Computed values

With HSE06 ΔSCF on r2SCAN geometries, we obtain for an In atom (with a share of the trapped electrons; neighbours O at 2.10, 2.18 and 2.40 Å; H at 2.11 Å; nearest metal In at 2.82 Å; 1.4 Å from the defect) at an O vacancy with one H 2.6 Å away (charge -1; as H on metal; the missing O was bonded to 2 In and 1 Ga; the metals nearest to the vacant site are In at 1.4 Å, In at 1.9 Å, Ga at 2.2 Å, In at 3.4 Å and In at 3.4 Å) in amorphous In-Ga oxide (In:Ga = 2:1) (remark: not checked against measurements; a learned potential made the glass; metals trap two of the electrons, and in HSE06 such forms are almost never as stable as charge +1; without the cell's charged background, about 0.2 eV higher per unit of positive charge) an In 3d XPS binding energy shift vs. the mean over In atoms in the defect-free film of -0.17 eV.